DFT results

formula & space group & method & result \\
\hline
CrO$_5$Sn$_2$ & P-1, no. 2 & HSE06 & max abs(m) in Cr atomic spheres 3.15 μ_B \\
BrCoO$_2$Sb & P2$_1$/m, no. 11 & HSE06 & max abs(m) in Co atomic spheres 2.61 μ_B \\
Cl$_8$Fe$_2$Pd & C2/m, no. 12 & HSE06 & max abs(m) in Fe atomic spheres 3.88 μ_B; max abs(m) in Cl atomic spheres 0.19 μ_B \\
O$_6$PtScSr$_2$ & Fm-3m, no. 225 & HSE06 & max abs(m) in Pt atomic spheres 0.34 μ_B \\
V2MoF8 & C2/m & HSE06 & max abs(m) in V atomic spheres 1.85 μ_B; max abs(m) in Mo atomic spheres 1.73 μ_B \\
F$_3$Mn$_2$O & C2/m, no. 12 & HSE06 & max abs(m) in Mn atomic spheres 4.18 μ_B \\
CsAlVO(PO4)2·H2O & P21/c & HSE06 & max abs(m) in V atomic spheres 0.72 μ_B; max abs(m) in O atomic spheres 0.11 μ_B \\
Na2Fe2NpO6 & Cm & HSE06 & max abs(m) in Fe atomic spheres 3.47 μ_B; max abs(m) in Np atomic spheres 1.15 μ_B; max abs(m) in O atomic spheres 0.14 μ_B \\